compound, space group, case, theory, net spin moment of the cell [μB], largest spin moment on one atom [μB]
Cs3TeO3F3, R3, "S replacing F, 1 out of 9", DFT (PBEsol), 1, 0.435